First-principles data

1. Gd<sub>5</sub>Mg<sub>3</sub> (#123): r²SCAN real dielectric function ε<sub>1</sub>(633 nm) -2.3, imaginary part of the dielectric constant at a wavelength of 633 nm 19
2. Ba3Y3ScSe8 (R-3m): r²SCAN+rVV10 real dielectric function ε<sub>1</sub>(633 nm) 3.8, imaginary part of the dielectric constant at a wavelength of 633 nm 0.66
3. LaPdSbH (P3m1): r²SCAN real dielectric function ε<sub>1</sub>(633 nm) 5.0, imaginary part of the dielectric constant at a wavelength of 633 nm 6.8
4. Hf3Cu4Si4 (Immm): r²SCAN real dielectric function ε<sub>1</sub>(633 nm) 12, imaginary part of the dielectric constant at a wavelength of 633 nm 19
5. NbRh3In2 (P4/mmm): r²SCAN real dielectric function ε<sub>1</sub>(633 nm) -1.5, imaginary part of the dielectric constant at a wavelength of 633 nm 24
6. TaMoGaC (P-6m2): r²SCAN real dielectric function ε<sub>1</sub>(633 nm) 4.1, imaginary part of the dielectric constant at a wavelength of 633 nm 15
7. LaRu<sub>2</sub>Sn<sub>2</sub> (#139): r²SCAN real dielectric function ε<sub>1</sub>(633 nm) 2.3, imaginary part of the dielectric constant at a wavelength of 633 nm 15
8. Ho<sub>2</sub>NiSn<sub>6</sub> (#65): r²SCAN real dielectric function ε<sub>1</sub>(633 nm) -4.4, imaginary part of the dielectric constant at a wavelength of 633 nm 24
9. VFe6Si (P4/mmm): r²SCAN real dielectric function ε<sub>1</sub>(633 nm) 0.83, imaginary part of the dielectric constant at a wavelength of 633 nm 28
10. Mo2Rh3Ir3 (Amm2): r²SCAN real dielectric function ε<sub>1</sub>(633 nm) 9.5, imaginary part of the dielectric constant at a wavelength of 633 nm 51
11. Hf2RuGa3 (P63/mmc): r²SCAN real dielectric function ε<sub>1</sub>(633 nm) 2.8, imaginary part of the dielectric constant at a wavelength of 633 nm 25
12. Pd<sub>3</sub>Cu (#44): r²SCAN real dielectric function ε<sub>1</sub>(633 nm) -9.0, imaginary part of the dielectric constant at a wavelength of 633 nm 21
13. LiPd<sub>6</sub>Bi (#123): r²SCAN real dielectric function ε<sub>1</sub>(633 nm) -7.9, imaginary part of the dielectric constant at a wavelength of 633 nm 26
14. RuRh2Ga4 (I4/mmm): r²SCAN real dielectric function ε<sub>1</sub>(633 nm) 1.1, imaginary part of the dielectric constant at a wavelength of 633 nm 18
15. La2MgNi2Al3 (Cm): r²SCAN real dielectric function ε<sub>1</sub>(633 nm) -0.91, imaginary part of the dielectric constant at a wavelength of 633 nm 20
16. ordered CuGa<sub>0.5</sub>Al<sub>0.5</sub> (#59): r²SCAN real dielectric function ε<sub>1</sub>(633 nm) -7.6, imaginary part of the dielectric constant at a wavelength of 633 nm 45
17. LaMgPdGa<sub>2</sub> (#44): r²SCAN real dielectric function ε<sub>1</sub>(633 nm) -5.5, imaginary part of the dielectric constant at a wavelength of 633 nm 21
18. MgNi5As3 (Cmcm): r²SCAN real dielectric function ε<sub>1</sub>(633 nm) -5.6, imaginary part of the dielectric constant at a wavelength of 633 nm 18
19. MgRuP (#62): r²SCAN real dielectric function ε<sub>1</sub>(633 nm) 4.4, imaginary part of the dielectric constant at a wavelength of 633 nm 16
20. Hf3Ti3CoAs2 (P-62m): r²SCAN real dielectric function ε<sub>1</sub>(633 nm) 0.20, imaginary part of the dielectric constant at a wavelength of 633 nm 19
21. Zr<sub>3</sub>Zn<sub>4</sub>Al<sub>2</sub> (#12): r²SCAN real dielectric function ε<sub>1</sub>(633 nm) 3.0, imaginary part of the dielectric constant at a wavelength of 633 nm 18
22. Y6Mg5Sb (Cmmm): r²SCAN real dielectric function ε<sub>1</sub>(633 nm) -4.4, imaginary part of the dielectric constant at a wavelength of 633 nm 20
23. Ca<sub>2</sub>CoCuN (#123): r²SCAN real dielectric function ε<sub>1</sub>(633 nm) -0.96, imaginary part of the dielectric constant at a wavelength of 633 nm 13
24. ScZrPt2 (Cmcm): r²SCAN real dielectric function ε<sub>1</sub>(633 nm) -3.3, imaginary part of the dielectric constant at a wavelength of 633 nm 17